DFT results

DFT-r2SCAN run on ZrPd2Al5 (I4/mmm) finished: nearest neighbours (Pd–Al) = 2.52 Å, nearest neighbours (Zr–Al) = 2.90 Å
DFT-r2SCAN run on RhPd4In5 (P4/mmm) finished: nearest neighbours (Rh–In) = 2.79 Å, nearest neighbours (Pd–In) = 2.82 Å
DFT-r2SCAN run on Sr2AuAl4Si3 (P-4m2) finished: nearest neighbours (Al–Si) = 2.57 Å, nearest neighbours (Au–Al) = 2.58 Å, nearest neighbours (Sr–Au) = 3.35 Å
DFT-r2SCAN run on Pd3Ag4Au4 (Amm2) finished: nearest neighbours (Au–Au) = 2.76 Å, nearest neighbours (Ag–Au) = 2.79 Å, nearest neighbours (Ag–Ag) = 2.81 Å, nearest neighbours (Pd–Au) = 2.81 Å
DFT-r2SCAN run on LaY2In3 (P4/mmm) finished: nearest neighbours (Y–In) = 3.25 Å, nearest neighbours (La–In) = 3.43 Å
DFT-r2SCAN run on Rh2PtIn (P4/mmm) finished: nearest neighbours (Rh–In) = 2.77 Å, nearest neighbours (Rh–Pt) = 2.77 Å
DFT-r2SCAN run on Sc5HfGa3 (P63/mcm) finished: nearest neighbours (Sc–Ga) = 2.76 Å, nearest neighbours (Hf–Hf) = 3.03 Å, nearest neighbours (Sc–Sc) = 3.03 Å
DFT-r2SCAN run on Cu2PdSe3 (C2/m) finished: nearest neighbours (Cu–Se) = 2.38 Å, nearest neighbours (Pd–Se) = 2.54 Å
r2SCAN+U+rVV10 run on TlFe2AuI8 (C2/m) finished: nearest neighbours (Fe–I) = 2.54 Å, nearest neighbours (Au–I) = 2.73 Å, nearest neighbours (Tl–I) = 3.41 Å
r2SCAN+U run on FeAsO2Cl (P21/m) finished: nearest neighbours (As–O) = 1.83 Å, nearest neighbours (Fe–O) = 2.14 Å, nearest neighbours (Fe–Cl) = 2.47 Å
DFT-r2SCAN run on CuAuAl2 (Pmm2) finished: nearest neighbours (Cu–Al) = 2.54 Å, nearest neighbours (Au–Al) = 2.57 Å
r2SCAN+rVV10 run on Tl2Ce2TiS6 (C2/m) finished: nearest neighbours (Ti–S) = 2.48 Å, nearest neighbours (Ce–S) = 2.82 Å, nearest neighbours (Tl–S) = 3.10 Å
DFT-r2SCAN run on BaBe2Ge2O7 (Pmn21) finished: nearest neighbours (Be–O) = 1.60 Å, nearest neighbours (Ge–O) = 1.73 Å, nearest neighbours (Ba–O) = 2.77 Å
DFT-r2SCAN run on CdReO4Br (C2/m) finished: nearest neighbours (Re–O) = 1.72 Å, nearest neighbours (Cd–O) = 2.32 Å, nearest neighbours (Cd–Br) = 2.65 Å
DFT-r2SCAN run on LaMg2Ag4 (I4/mmm) finished: nearest neighbours (Ag–Ag) = 2.78 Å, nearest neighbours (Mg–Mg) = 2.83 Å, nearest neighbours (La–Ag) = 3.11 Å
r2SCAN+U run on NiCoFeO4 (Imma) finished: nearest neighbours (Fe–O) = 1.86 Å, nearest neighbours (Co–O) = 1.92 Å, nearest neighbours (Ni–O) = 2.01 Å